{"formula": "tetragonal TlGaTe2", "sg": "I4/mcm, no. 140", "case": "(100)-oriented surface, 4.2 Å film", "xc": "r2SCAN", "electron affinity [eV]": 4.32}
{"formula": "Sc2InY2N5", "sg": "Immm", "case": "(010) surface, 4.7 Å film", "xc": "PBEsol", "electron affinity [eV]": 2.60}